ZrSSe (space group P-6m2), on the lattice of MoSSe by DFT (LDA) -> density of states within about 0.2 eV of the Fermi energy 0.579 states/eV per atom